First-principles data

Calculations on CrRuIrGa (space group R3m) (+1% uniaxial strain parallel to [1-100]) with r2SCAN meta-GGA (remark: doubtful: the average over energy may be far from the value at the Fermi level itself, and can even change the other way) yield a density of states within about 0.4 eV of the Fermi energy of 0.278 states/eV per atom. Calculations on Mo2Re2SSe7 (space group Cm) (-0.8% uniaxial strain parallel to [001]) with r2SCAN+D3(BJ) yield a density of states within about 0.4 eV of the Fermi energy of 0.182 states/eV per atom, an elastic strain energy of 0.598 meV/atom and a σ_uniaxial (tensile > 0) of -1.212 GPa. With DFT-LDA, we obtain for Ca2CoNi3 (space group C2/m) (lattice parameters set to Ca2CoPt3 values) a density of states within about 0.4 eV of the Fermi energy of 1.246 states/eV per atom and a highest spin magnetic moment among all atomic sites of 1.327 μ_B. With rev-vdW-DF2, we obtain for Hf3ZrS4Se4 (space group P-3m1) (lattice parameters set to Hf3TiS4Se4 values) a density of states within about 0.4 eV of the Fermi energy of 0.141 states/eV per atom.